First-principles data

Q: What does r2SCAN give for Ga5PAs4 (I-4m2)?
A: The lowest zone-centre optic mode frequency (negative when imaginary) is 65.01 cm^-1, the orientation-averaged phonon thermal conductivity at 300 K is 32.51 W m⁻¹ K⁻¹, the 300 K lattice thermal conductivity (LTC) transverse to the c axis is 36.71 W m⁻¹ K⁻¹ and the average κL at 300 K (isotopically pure) is 33.18 W m⁻¹ K⁻¹.
In the lab, GaP0.2As0.8 (alloy, F-43m) shows a thermal conductivity of 0.2 W/(cm K) (polycrystal, 273 K, Te-, Se- or Si-doped, n = 2-4e18 cm-3).